DFT results

Formula  Case  Method  Remark  Binding energy Eb of the hafnium 4f7/2 level with respect to the vacuum level of the surface without adsorbates (calibrated to one measured line) [eV]
chlorinated monoclinic HfO2(-111), with 2.3 terminal Cl and 6.9 bridging Cl per nm²  surface Hf atom (bonded to 4 O and 3 Cl, and to O of the adsorbate; 1.9 Å below the adsorbate-free surface's top heavy atom) beside intact adsorbed HCOOH, coverage 0.76 per nm²  HSE06 ΔSCF on r²SCAN+rVV10 geometries  its lab check passed, but had no case like this; its calibration, in a metal, may not carry over; less sure for a transition metal in a compound  23.55